formula, space group, system, measured, functional, remark, result
TaCo2, "Fd-3m, #227", on the lattice of PuCo2, -, DFT (PBEsol), -, density of states N(E) averaged over approximately EF ± 0.2 eV 1.548 states/eV per atom; spin polarization near the Fermi level -30.10 %; highest spin moment of any atom 0.510 μ_B
AsSeF, "P21, #4", -, -, rVV10, -, ΔHf -0.97 eV atom⁻¹
AuGeSb, "F-43m, #216", +2% uniaxial strain along [110], -, DFT (PBEsol), -, density of states N(E) averaged over approximately EF ± 0.2 eV 0.275 states/eV per atom; average electron speed at the Fermi level 7.691 10⁵ m/s; strain energy Es 1.096 meV atom⁻¹; axial stress under uniaxial loading (tensile positive) 0.921 GPa
Rb2PdF3Cl, "Amm2, #38", -, -, TASK, doubtful, electron band mass 3.13 m_0
RhBiSe, "P213, #198", at 3 GPa, -, B3PW91, -, photon energy at which the absorption coefficient reaches 10 μm⁻¹ 1.717 eV; reflectivity at 589 nm 54.02 %; n at 589 nm 6.178; extinction coefficient κ (λ = 589 nm) 1.490; n at 193 nm 1.185; extinction coefficient κ (λ = 193 nm) 2.444
MgNi2Ga, Fm-3m, on the lattice of MgPd2Ga, -, hybrid DFT (HSE06), -, bulk modulus K 84 GPa
Ga5AlAs4Sb2, "P3m1, #156", -, -, DFT (PBEsol), -, atomic volume 24.7 A^3/atom
Bi3SbTe3, "P21/m, #11", -, -, PET-OMAD-S (machine-learned potential), -, lowest zone-centre optic mode frequency (negative when imaginary) -37.83 cm-1
CSe2, P42/mnm, at 0.5 GPa, -, r²SCAN+D3(BJ), -, lattice parameter a 5.398 Å; unit-cell edge length c 5.865 Å; crystal density 3.302 g/cm3; average nearest-neighbour interatomic distance 1.688 Å; d_avg (Se site to first-shell neighbours) 1.688 Å
Hf2CrNi, "P4/mmm, #123", on the lattice of Hf2CrPt, -, PBEsol+DMFT, -, max. long-lived d moment (PM state) 1.399 μ_B; largest equal-time local magnetic moment of any d shell 2.381 μ_B; effective mass enhancement 1.847
Fe2Pt3Cu2, "C2/m, #12", -, -, optPBE-vdW, -, density of states N(E) averaged over approximately EF ± 0.2 eV 0.680 states/eV per atom; spin polarization near the Fermi level -40.81 %; highest spin moment of any atom 2.754 μ_B
HfSTe, "F-43m, #216", -, -, DFT (r2SCAN), -, atomic volume 28.3 A^3/atom
Pb3WO6, Fm-3m, at 3 GPa, -, DFT (r2SCAN), -, lattice parameter a 8.540 Å; crystal density 9.614 g/cm3; average nearest-neighbour interatomic distance 2.179 Å
SiO2, "I-42d, #122", at 6 GPa, SiO2 (phase not stated) at ambient pressure: band gap 9.0 eV (300 K), DFT (r2SCAN), -, calculated E_gap 7.19 eV
C10H9IN2O, P-1, -, -, rVV10, -, hole effective mass (harmonic mean over directions) 2.722 m_0; polycrystalline shear modulus in the Voigt-Reuss-Hill approximation 5.54 GPa; Young's modulus (Voigt–Reuss–Hill average) 14.58 GPa; Poisson's ratio (Hill) 0.317
Sr2Pt6Sn, C2/m, -, -, SOGGA11, -, density of states N(E) averaged over approximately EF ± 0.2 eV 0.410 states/eV per atom
FeTi2S4, Fd-3m, at 4 GPa, -, optB88-vdW, -, magnetic moment per atom 0.00 μ_B/atom
Hf2S2SeTe, "P21/m, #11", -, -, DFT (PBEsol), -, n at 589 nm 2.943; n at 193 nm 2.087; extinction coefficient κ (λ = 193 nm) 2.053
Ti4CoAu, "P4/mmm, #123", -, -, SevenNet-0 (machine-learned potential), -, lowest zone-centre optic mode frequency (negative when imaginary) 67.09 cm-1
Li2CaPH, "Cmcm, #63", -, -, DFT-LDA, doubtful: it includes the strain energy of another functional's geometry, ΔHf -0.81 eV atom⁻¹
Hf2N2O, "I4/mmm, #139", -, -, RS-DDH, -, calculated E_gap 3.27 eV
As2SSe2, "C2/m, #12", at 0.5 GPa, As2SSe2 (amorphous) at ambient pressure: optical gap 1.94 eV, mTASK, -, calculated E_gap 1.18 eV
InSeBr, P3m1, -, -, HSE06+D3, -, atomic volume 28.9 A^3/atom
Pb2AlTaO6, "P4/mmm, #123", on the lattice of Pb2FeTaO6, -, DFT (r2SCAN), -, photon energy at which the absorption coefficient reaches 10 μm⁻¹ 3.717 eV; reflectivity at 589 nm 19.39 %; n at 589 nm 2.574; extinction coefficient κ (λ = 589 nm) 0.000; n at 193 nm 2.236; extinction coefficient κ (λ = 193 nm) 1.744